DFT results

Co₂Ga (Cmcm) was studied in r²SCAN, where its maximum local moment m_max equals 1.73 Bohr magnetons, its saturation magnetic polarisation Js equals 0.98 T, its absolute spin polarisation at the Fermi level equals 44 % and its ferromagnetic stabilization energy relative to the lowest competing magnetic order equals 8 meV per magnetic atom. SrCa2MgSi2O8 (P-3) was studied in r²SCAN, where its formation energy equals -3.26 eV per atom.